formula & method & remark & nearest-neighbour distance to Rh at the preferred adsorption site [angstrom] & elevation above the unadsorbed surface's outermost atom at the energetically lowest site [angstrom] & Bader charge at the preferred adsorption site [e] & abs(ms) of the adatom from Hirshfeld partitioning, lowest-energy adsorption site [μ_B] \\
\hline
Ti adatom on Rh(110) & GGA-PBEsol & the adatom is metastable, as it's lower once it enters or rearranges the surface & 2.38 & 1.13 & 1.20 & 0.00 \\